DFT results

We ran rev-vdW-DF2//r2SCAN+rVV10 on the reaction [C4H7O2]* + Ru(tmm)(CO)3 → [C4H7O2]Ru(tmm)(CO)2* + CO (Ru(tmm)(CO)3 = tricarbonyl(trimethylenemethane)ruthenium) at a full inhibitor layer of butanoic acid (bound by nPrCOOH → C4H7O2* + ½ H2; 5.6 per nm²) on clean TiN(100) (in-plane cell area 1.78 nm²) (remark: not checked against measurements; from a constrained structure, not a true saddle) and found that its transition-state energy (relative to the separated reactants) is 7.32 eV.
When the reaction MoCl5 → MoCl4* + Cl* at a full inhibitor layer of (dimethylamino)trimethylsilane (bound by SiMe3(NMe2) → SiC3H9* + C2H6N*; 1.2 per nm²) on (110)-oriented W with a (2×1) superstructure of O in threefold hollows (one O per two surface W atoms) (in-plane cell area 1.70 nm²) is calculated with r2SCAN+rVV10, the reacting Mo-Cl distance at the transition state is 3.21 Å, the reacting Cl-W distance at the transition state is 3.67 Å and the reacting Mo-O distance at the transition state is 2.22 Å.
We ran transition-state theory on optB88-vdW//r2SCAN+rVV10 on the reaction O-H* + Ru(acac)3 → O-Ru(acac)2* + Hacac (Ru(acac)3 = tris(acetylacetonato)ruthenium) on amorphous HfO2 with 6.7 OH per nm² (2.39 nm² cell, gas at 10 Pa) (remark: r2SCAN+rVV10 missed its lab check on sticking probabilities; one patch of a glass that a learned potential made) and found that its log10 of the net rate per site in s⁻¹, ignoring competing reactions (150 °C) is -2.8, its log10 of the net rate per site in s⁻¹, ignoring competing reactions (250 °C) is -1.5, its log10 of the net rate per site in s⁻¹, ignoring competing reactions (350 °C) is -1.9 and its log10 of the net rate per site in s⁻¹, ignoring competing reactions (450 °C) is -2.2.
When the reaction O-H* + Ir(acac)3 → O-Ir(acac)2* + Hacac (Ir(acac)3 = tris(acetylacetonato)iridium) at a full inhibitor layer of (dimethylamino)trimethylsilane (bound by SiMe3(NMe2) + H* → SiC3H9* + C2H7N; 2.8 per nm²), less one molecule per cell, on amorphous SiO2 with 4.1 OH per nm² (1.45 nm² cell, gas at 10 Pa) is calculated with transition-state theory on r2SCAN+rVV10 (remark: not checked against measurements; from a constrained structure, not a true saddle; one patch of a glass that a learned potential made; the slab has a lower form; the top may be a constrained point on the way into the layer; with estimated vibrations), the log10 of the net rate per site in s⁻¹, ignoring competing reactions (150 °C) is -14.7, the log10 of the net rate per site in s⁻¹, ignoring competing reactions (250 °C) is -12.0 and the log10 of the net rate per site in s⁻¹, ignoring competing reactions (350 °C) is -10.6.